First-principles data

[PBE0-D3(BJ)] gas-phase reaction InCl2(Me-amd) → InCl(Me-amd) + Cl, Me-amd: N,N'-dimethylacetamidinato (remark: not checked against measurements): bond dissociation enthalpy at 298 K = 389.3 kJ/mol, reaction entropy at 298 K and 1 bar = 135 J/(mol K)
[r2SCAN] monoclinic (P21/c) ZrO2 with Sc on 6.25% of the cation sites and Ta on 6.25% of the cation sites, stress-free, one quasi-random Zr28Sc2Ta2O64 cell (remark: not checked against measurements): mean optical permittivity = 4.88
[HSE06 (relaxed in HSE06)] O-vacancy defect in a-In-Ga-Zn-O of metal composition In:Ga:Zn = 2:1:1 (atomic), 171-atom supercell, sample 4, EF at the CBM, referenced to ½O2 (remark: a learned potential made the glass; not checked against measurements; corrected for the glass's own relaxation): formation energy at the most stable site (charge +2) = 1.89 eV
[ωB97M-V//ωB97X-D3(BJ)] gaseous HfCl(OiPr), name: chloro(isopropoxo)hafnium (remark: not checked against measurements; the spin-orbit correction may lower a closed shell slightly too much): adiabatic electron affinity = 0.66 eV